* orthorhombic LaAlPAs in Pmm2, #25, in the unit cell of InAlPAs: DFT (PBEsol) average nearest-neighbour interatomic distance 2.477 Å, average distance from the La site to its 4 nearest neighbors 2.723 Å
* ScNbSi in Fmmm, +0.75% shear strain between [001] and [010]: r2SCAN meta-GGA average nearest-neighbour interatomic distance 2.683 Å, shortest Nb–neighbor distance in the first coordination shell 2.700 Å, distance from Nb to its farthest first-shell neighbor 3.534 Å
* orthorhombic Ti₂WRu₃ in Cmmm, #65, uniaxial strain ∥ [100]: -1.5%, transverse dimensions constant: DFT (PBE) average nearest-neighbour interatomic distance 2.650 Å, shortest Ti–neighbor distance in the first coordination shell 2.651 Å, distance from Ti to its farthest first-shell neighbor 2.665 Å
* cubic Laves phase ZrV₂, in the unit cell of ZrMo₂: DFT (PBE) average nearest-neighbour interatomic distance 2.844 Å, average distance from the V site to its 6 nearest neighbors 2.689 Å
* hexagonal HfMoN₂ in P6̄m2, #187, uniaxial strain ∥ [11̄00]: -3%, transverse dimensions constant: DFT (PBE) average nearest-neighbour interatomic distance 2.177 Å, shortest N–neighbor distance in the first coordination shell 2.142 Å, distance from N to its farthest first-shell neighbor 2.304 Å
* ZrSnS₂Se₂, sheet, uniaxial strain of +2% parallel to the shortest primitive vector, no Poisson relaxation: DFT (PBEsol) average nearest-neighbour interatomic distance 2.597 Å, distance between the outermost atomic planes 3.189 Å, shortest Se–neighbor distance in the first coordination shell 2.688 Å, distance from Se to its farthest first-shell neighbor 2.744 Å
* tetragonal Zr₂N in P4₂/mnm, #136, -4.5% equibiaxial strain in (001), other strain components zero: DFT (PBEsol) average nearest-neighbour interatomic distance 2.140 Å, shortest N–neighbor distance in the first coordination shell 2.140 Å, distance from N to its farthest first-shell neighbor 2.212 Å
* Sn2PI in Pmc21, -2.25% biaxial strain in the (100) plane, other dimensions held: rev-vdW-DF2 average nearest-neighbour interatomic distance 2.725 Å, shortest Sn–neighbor distance in the first coordination shell 2.536 Å, distance from Sn to its farthest first-shell neighbor 2.675 Å
* rhombohedral ScGaO₃ in R32, #155, in the unit cell of ScAlO₃: DFT (PBE) average nearest-neighbour interatomic distance 1.969 Å, average distance from the Ga site to its 6 nearest neighbors 2.004 Å
* monoclinic HfZr₂SnS₈ in C2/m, #12, in the unit cell of HfTi₂SnS₈: DFT (PBE) average nearest-neighbour interatomic distance 2.543 Å, average distance from the Zr site to its 6 nearest neighbors 2.550 Å
* SnSSe, sheet, uniaxial strain ε_xx = -1.2%, x ∥ shortest lattice vector: r2SCAN meta-GGA average nearest-neighbour interatomic distance 2.621 Å, distance between the outermost atomic planes 3.047 Å, shortest S–neighbor distance in the first coordination shell 2.590 Å, distance from S to its farthest first-shell neighbor 2.612 Å, resulting in-plane strain in the transverse direction 0.298 %
* orthorhombic GeSiO₄ in C222₁, #20: DFT (PBE) (remark: doubtful) average nearest-neighbour interatomic distance 1.667 Å
* HgS in P3221, on the lattice of HgSe: DFT (PBE) average nearest-neighbour interatomic distance 2.369 Å, average distance from the S site to its 2 nearest neighbors 2.369 Å
* B2 VMn, under +3.6% shear between [001] and [110]: DFT (PBEsol) average nearest-neighbour interatomic distance 2.415 Å, shortest Mn–neighbor distance in the first coordination shell 2.415 Å, distance from Mn to its farthest first-shell neighbor 2.498 Å
* orthorhombic SbB₅P₆ in Amm2, #38, in the unit cell of AlB₅P₆: rev-vdW-DF2 average nearest-neighbour interatomic distance 1.880 Å, average distance from the Sb site to its 3 nearest neighbors 2.303 Å
* NiAg in R-3m, +3% biaxial strain in the (11-20) plane, other dimensions held: DFT (PBE) average nearest-neighbour interatomic distance 2.741 Å, shortest Ag–neighbor distance in the first coordination shell 2.741 Å, distance from Ag to its farthest first-shell neighbor 2.802 Å
* tetragonal KCo₂SbAs in I4mm, #107, uniaxial strain ∥ [001]: -2.25%, transverse dimensions constant: DFT (PBEsol) average nearest-neighbour interatomic distance 2.514 Å, shortest Sb–neighbor distance in the first coordination shell 2.464 Å, distance from Sb to its farthest first-shell neighbor 2.464 Å
* NbPtS4 in P2/m, on the lattice of NbPtSe4: r2SCAN+D3(BJ) average nearest-neighbour interatomic distance 2.445 Å, average distance from the S site to its 3 nearest neighbors 2.470 Å
* MnPS₃, sheet: DFT-LDA average nearest-neighbour interatomic distance 2.120 Å, distance between the outermost atomic planes 2.845 Å, a-axis lattice constant 5.682 Å, average distance from the S site to its first coordination shell 2.072 Å
* monoclinic Pt₈GeSi₇ in Cm, #8, in the unit cell of Ni₈GeSi₇: DFT (PBE) average nearest-neighbour interatomic distance 2.334 Å, average distance from the Pt site to its 10 nearest neighbors 2.509 Å
* cubic perovskite RbMnF₃, in the unit cell of RbVF₃: DFT (PBEsol) average nearest-neighbour interatomic distance 2.239 Å, average distance from the Mn site to its 6 nearest neighbors 2.068 Å
* cubic Ba₃SrTe₄ in Pm3̄m, #221, uniaxial strain ∥ [110]: +2%, transverse dimensions constant: DFT (PBEsol) average nearest-neighbour interatomic distance 3.434 Å, shortest Ba–neighbor distance in the first coordination shell 3.434 Å, distance from Ba to its farthest first-shell neighbor 3.469 Å
* cubic Fe₄Co₃Pd in Im3̄m, #229, uniaxial strain ∥ [111]: +3%, transverse dimensions constant: DFT-LDA average nearest-neighbour interatomic distance 2.452 Å, shortest Fe–neighbor distance in the first coordination shell 2.452 Å, distance from Fe to its farthest first-shell neighbor 2.517 Å
* InGaSSe, sheet, in-plane ε_xx = ε_yy = +0.75%: DFT (PBEsol) average nearest-neighbour interatomic distance 2.501 Å, distance between the outermost atomic planes 4.991 Å, shortest Ga–neighbor distance in the first coordination shell 2.404 Å, distance from Ga to its farthest first-shell neighbor 2.608 Å